First-principles data

## CaCu₂O₄ (I4₁/a)
r²SCAN+U results
volume: 10.9 Å³/atom

## VFe14Ga (Cmmm)
r²SCAN results
density: 7.86 g/cm³
energy above competing phases: 11 meV/atom
cohesive energy: 4.61 eV/atom
states at Fermi level: 0.47 per eV per atom

## Ni₂HfSi(0001) slab (P6₃/mmc)
r²SCAN results
remark: on the Hf side of (0001), nearest to Hf and Ni
barrier to splitting adsorbed H2O in r2SCAN: 0.16 eV
energy of H2O's fragments side by side in r2SCAN: -2.75 eV
transition-state energy for splitting H2O in r2SCAN: -0.939 eV

## Ag₇Cd₄PdGe₄S₁₆ (P1)
r²SCANh results
largest atomic moment: 0.52 μB
magnetisation: 0.02 T

## hexagonal iron germanide (P6/mmm)
r²SCAN results
mean energy of a set of vacancies: 1.14 eV

## Sr2Ag5Sn3 (Ibam)
r²SCAN results
volume: 24.9 Å³/atom

## Sc2Nb3Ge3 (Amm2)
r²SCAN results
density: 6.77 g/cm³
energy above competing phases: 17 meV/atom
cohesive energy: 5.58 eV/atom
states at Fermi level: 0.45 per eV per atom

## Ca₃Ga₄O₉(221) slab (Cmm2)
r²SCAN results
surface energy: 1.33 J/m2

## Cu₂InBS₄ (I4̄)
r²SCAN results
hole mass in the heaviest direction: 1.52 mₑ
holes' distance to the next band at their edge: 0.84 eV
holes' least distance to the next band, among the states near their edge: 0.00 eV
distance from the holes' edge to the other spin's: 0.00 eV

## Gd₂Hg (I4/mmm)
r²SCAN+rVV10 results
density: 10.18 g/cm³
energy above competing phases: -48 meV/atom
cohesive energy: 3.54 eV/atom
states at Fermi level: 0.60 per eV per atom

## YWN2 (Pnma)
r²SCAN+rVV10 results
shear modulus: 165 GPa
Young's modulus: 406 GPa

## ScNi₄As₂ (P4₂/mnm)
r²SCAN results
shear modulus: 66 GPa
Young's modulus: 174 GPa

## InAlN₂ (Pna2₁), Feᵢ
r²SCAN, against HSE06's band edges results
defect's deepest level, from the nearer band edge: 0.80 eV

## SrSeO₄ (strontium selenate) (I4₁/a), (114) face
r²SCAN results
surface energy: 0.61 J/m2

## MgIn2Te4 (R-3m)
rev-vdW-DF2 results
volume: 34.6 Å³/atom

## Ti₃InC₂ (P6₃/mmc), isolated Ta impurity
r²SCAN results
heat of solution of Ta: -1.36 eV
heat of solution of Ta at saturation: -0.48 eV
change of volume by one atom of Ta: 1.5 Å³

## Sr₄Ta₂O₉ (P3̄c1)
r²SCAN results
electronic permittivity by r2SCAN: 3.56

## monoclinic zinc metasilicate pyroxene
r²SCAN results
calculated least direct gap: 4.34 eV

## Cd12Zn3SnS16 (I-43m)
r²SCANh results
calculated band gap: 1.59 eV

## Ir₂B (P6₃/mmc), isolated Rh impurity
r²SCAN results
heat of solution of Rh: -0.24 eV
heat of solution of Rh at saturation: 0.02 eV
change of volume by one atom of Rh: -0.6 Å³

## Pb3TiO5 (P21), interstitial Si
r²SCAN, against HSE06's band edges results
defect's donor level, below the conduction-band bottom: 0.72 eV
defect's deepest level, from the nearer band edge: 1.35 eV

## V₂Cu (Immm)
r²SCAN results
largest atomic moment: 1.11 μB
magnetisation: 0.00 T
size of the spin polarisation at Fermi level: 0.00 %

## K3YSi2O7 (P63/mmc), neutral O vacancy, O-rich
r²SCAN results
formation energy: 6.15 eV

## hexagonal Laves phase FeBe₂(213̄0) slab
r²SCAN results
surface energy: 3.00 J/m2